Calculated properties

Crystal & Theory & Remark & Result \\
\hline
single B adatom on a WSe$_2$ monolayer & r²SCAN+rVV10 & a lower site may have been missed & nearest-neighbour distance to Se at the saddle point for the most facile hop 2.13 Å; saddle-point height over the outermost atom of the clean surface, lowest-energy hopping path 2.07 Å; Bader partial charge at the lowest-barrier hop's transition state 0.09 e; absolute Hirshfeld spin moment of the adatom at the saddle point of the easiest hop 0.56 Bohr magnetons \\
isolated S adatom on a 1T-PtSe$_2$ monolayer & r²SCAN+rVV10 & - & shortest interatomic distance to Se at the equilibrium adsorption site (lowest in energy) 2.07 Å; adatom height at the lowest-energy site, relative to the outermost atom of the clean surface 1.99 Å; Bader charge at the lowest-energy site -0.37 e; absolute Hirshfeld spin moment of the adatom at its most stable site 0.00 Bohr magnetons \\